Compound & Symmetry & Case & Functional & Remark & Result \\
\hline
electron-impact dissociative attachment of TaO(NH2)2 gas forming Ta(NH2)2 and O⁻ & - & - & PBE0-D3(BJ)//ωB97X-D3(BJ) & not checked against measurements & thermodynamic threshold energy at 0 K 6.83 eV \\
amorphous Al2O3 with 7.2 OH per nm² & - & reaction O-H* + SiMe2(nOct)(NMe2) → O-SiMe2(nOct)* + HNMe2 (SiMe2(nOct)(NMe2) = (dimethylamino)dimethyl(octyl)silane), 2.22 nm² cell & r2SCAN+rVV10 & this method missed its lab check on barriers; a lower path may exist; one patch of a glass that a learned potential made; the slab has a lower form & ΔETS (vs. separated reactants) -0.58 eV \\
low-density amorphous InGaZnO4 (5.53 g/cm³) & - & O atom (neighbours Ga at 1.90 Å (which has 4 O), Zn at 2.03 Å (4 O), Zn at 2.05 Å (4 O), Zn at 2.08 Å (4 O)), pristine structure from quench run 3, 1 eV line broadening, absolute energy scale set by the measured peak of ZnO & LAK with a full core hole on r2SCAN geometries & not checked against measurements; a learned potential made the glass & O K-edge absorption cross section at the 1st of 2 peaks 1.14 Mb; peak absorption cross section at the oxygen K edge (2nd peak out of 2) 0.77 Mb \\
reaction MeCpH* → (MeCp)* + H* on Si-terminated PtSi(011) (axes b < a < c) & - & MeCpH: 1-methylcyclopentadiene & harmonic transition-state theory on RPBE//rev-vdW-DF2 & - & log10(k1/s⁻¹), forward step, T = 200 °C 4.6; log10(k1/s⁻¹), forward step, T = 300 °C 6.3; log10(k1/s⁻¹), forward step, T = 400 °C 7.5; common logarithm of the rate constant of the back reaction in s⁻¹ per site, at 300 °C and unit coverages 5.7; log10 of the reactive sticking probability at 300 °C -4.3 \\
R3m-structured InGaZnO4 with 7.7×10²⁰ Ca atoms per cubic centimeter in place of 6.25% of its Zn atoms & - & host crystal with unmixed Ga and Zn layers at its undoped r2SCAN lattice constants, regularly spaced neutral dopants, without spin-orbit effects & TASK on r2SCAN geometries & not checked against measurements & impurity scattering potential for electrons (rms matrix element times cell volume) at q = 0.60 Å⁻¹ and 1.09 eV from the conduction band edge 34 eV Å³ \\
IrSi & Pnma & randomly placed Ir atoms on Si sites, 12.0 per 100 lattice sites, or 24% of the Si sites & LDA on PBEsol geometries & many defects may have changed form on relaxing; a cell changed shape, which a film might not allow & density of states at the Fermi level 0.56 states/(eV atom) \\
Ge dangling bond backed by two O and one Ge near the GeO2/Ge(001) interface (model 2) & - & 1.1 Å into the amorphous GeO2 from interface 1, total charge 0, reaction: Ge• + HF → Ge-F + H & r2SCAN & one path at one site in one model; a route with other bond changes is lower; an end point may not be fully relaxed; more than one step, with one saddle converged; not checked against measurements & apparent reaction barrier measured from the isolated neutral dangling bond and gaseous HF 1.43 eV \\
silicon (100)-(2×1) surface passivated with one OH and one H per dimer, OH groups in a line on one side of the dimer row & - & reaction O-H* + HfCl4 → O-HfCl3* + HCl (first ligand exchange), 1.18 nm² surface cell & rev-vdW-DF2//r2SCAN+rVV10 & not checked against measurements & pre-reaction adsorption energy, negative when bound -1.03 eV; E_rxn (separated products vs. separated reactants) -0.42 eV; energy of the adsorbed products relative to the separated reactants, before desorption -0.63 eV; energy needed to release the adsorbed product into the gas phase 0.21 eV \\
amorphous SiO2 with 1.4 free OH per nm² & - & etch step (*O)3SiF + HF(g) + HF(g) → (*O)2SiF2 + *OH + HF(g) (HF breaking the Si-O back bond, with a second HF as the proton's relay), at the Si that starts bonded to F at 1.58, O at 1.62, O at 1.64 and O at 1.66 Å, whose 1.66 Å bond breaks, 1.45 nm² cell & r2SCAN+rVV10 & not checked against measurements; one patch of a glass that a learned potential made; one site of one small amorphous model; the surface is metastable, as it has a lower form & energy of reaction for infinitely separated reactants and products -1.96 eV; ΔEr for the most favorable site identified (isolated reactants → isolated products) -2.01 eV; reaction energy before product desorption (relative to isolated reactants) -2.29 eV; energy required to desorb the volatile reaction product 0.33 eV \\
a-Si2N2O with NH2, OH and NH surface densities of 1.7, 3.4 and 3.4 nm⁻² & - & Ge2H6 adsorbed, 1.18 nm² supercell & rev-vdW-DF2//r2SCAN+rVV10 & not checked against measurements; one patch of a glass that a learned potential made; the slab has a lower form & energy change on adsorption of the intact molecule (negative if bound) -0.41 eV \\
polar orthorhombic (Pca21) HfO2 with Sc on 12.5% of the cation sites and F on 6.25% of the anion sites & - & stress-free, one quasi-random Hf28Sc4O60F4 cell & r2SCAN+rVV10 & - & effective coordination number of F 2.9; average length of bonds to F 2.213 angstrom \\
rock salt ScSb & - & geometry optimized at the r²SCAN level & r2SCAN + Boltzmann transport with a constant mean free path & this method missed its lab check; without dispersion, so weakly bound layers or chains may lie too far apart; the mean Hall coefficient's sign depends on the scattering that is assumed; the bands' parts of the mean Hall coefficient nearly cancel, so unequal scattering could change even its sign & ordinary low-field Hall coefficient RH at 295 K (negative for electrons) -5.65 ×10⁻¹⁰ m³/C \\
the reaction Mo(HBr)(NH)* → Mo(NH)* + HBr* on Mo/N-terminated β-Mo2N(001) & - & - & harmonic transition-state theory on rev-vdW-DF2 & this method missed its lab check on barriers; the program warned about an electronic state & common logarithm of the rate constant of the back reaction in s⁻¹ per site, at 300 °C and unit coverages 10.8 \\
aqueous oxidation of the Si-As bond of Si(OH)3-AsH2 (a cluster model of arsenic-doped silicon) by peracetic acid & - & 3 additional explicit water molecules, 1 M etchant, stepwise oxidation & ωB97M-V/SMD//B3LYP-D4 & this method missed its lab check & electronic energy of the reactant complex relative to the isolated reactants -42.0 kJ/mol; electronic energy of the first transition state relative to the separated reactants (As-O forms and O-O breaks) 27.5 kJ/mol; electronic energy of the first intermediate relative to the separated reactants (with the bond whole after the oxidant has split) -307.2 kJ/mol; ΔE‡_elec (separated reactants → TS2, Si–O bond formation) -293.3 kJ/mol; electronic energy of the second intermediate relative to the separated reactants (adduct after the oxidant has split) -326.1 kJ/mol; electronic energy of the silicon–arsenic bond cleavage transition state (TS3) referenced to the infinitely separated reactants -313.0 kJ/mol \\
one lithium atom on an unsupported 1T-TiS2 monolayer with two sulfur vacancies, one on each side, at the closest possible distance & - & - & HSE06+rVV10 on r2SCAN+rVV10 geometries & not checked against measurements; the empty opening is metastable; assumes that the spin changes freely & activation energy for penetration of the sheet from the site where it lands 1.51 eV \\
entrance-channel complex of the gas-phase Ni(PF3)3 + SiH2Cl2 → NiH(SiHCl2)(PF3)3 oxidative addition & - & spin multiplicity 1 & PW6B95-D3(BJ)//ωB97X-D3(BJ) (ωB97X-V for some structures) & not checked against measurements & 298 K enthalpy referenced to the isolated reactants -42.3 kJ/mol \\
HfZrO4 & P-1 & interstitial C, an ordered alloy, with the pure elements as reservoirs & r2SCAN with HSE06 band edges & a lower state may be missing; not checked against measurements & ΔHf (EF = E_VBM + Eg/2) 4.15 eV; lowest-formation-energy charge state at midgap 2 e \\
breakup of surface-bound SiFI into surface-bound SiF and I fragments on (021)-oriented, Si-terminated C49 TiSi2 (crystal axes chosen so that a < c < b) & - & - & r2SCAN+rVV10//rev-vdW-DF2 & the same calculation in rev-vdW-DF2 missed its lab check; the saddle has no imaginary mode on a rigid slab; the surface itself rearranges; the barrier may be too low, as DFT didn't follow the whole path & activation energy from the adsorbed reactant 0.14 eV \\
cyclo[CH(SiI)CHCHCHCH]* → Cp(ads) + SiI* on the Si-terminated (111) surface of NiSi2 & - & - & RPBE//rev-vdW-DF2 & not checked against measurements & reaction energy with each species adsorbed separately 0.07 eV \\
polar orthorhombic (space group No. 29) ZrO2 with Ge on 6.25% of cation sites and uncompensated V_O on 1.56% of the O sublattice & - & zero external stress, random alloy modelled by one Zr30Ge2O63 SQS & HSE06 on r2SCAN+rVV10 geometries & not checked against measurements & computed band gap (counting any defect levels) 3.68 eV \\
the aqueous equilibrium [Pt(NH3)2(H2O)2]²⁺ + NH3 ⇌ [Pt(NH3)3(H2O)]²⁺ + H2O & - & - & PBE0-D3(BJ)/SMD//B3LYP-D4 with no outer waters & the same calculation in ωB97M-V/SMD missed its lab check; the method's mean absolute error on like measurements is 8.8 log units & log₁₀ K_bind (25 °C) 14.6 \\
*CCHCHCHCHO + *O → *CCHCHCHCO + *OH on Rh(211) & - & - & rev-vdW-DF2 & this method missed its lab check & ΔE‡ from the separately adsorbed reactants 1.50 eV \\
Σ21 (4-21)[11-2] symmetric tilt grain boundary in bcc W & - & - & RPBE & not checked against measurements & interfacial work of separation 4.42 J/m^2 \\
second intermediate in the aqueous cleavage of the Si-O bond of SiH2(OH)-OSiH3 (a cluster model of hydrogen silsesquioxane) by HF with H3O⁺ & - & 3 further explicit waters, etchant at 1 mol/L, its parts already together, associative path; at this point: adduct & B3LYP-D4/C-PCM & - & Si(central)–O(leaving) bond length 1.844 angstrom; silicon–fluorine distance in the new bond 1.734 angstrom; new bond–leaving group bond angle 179 deg \\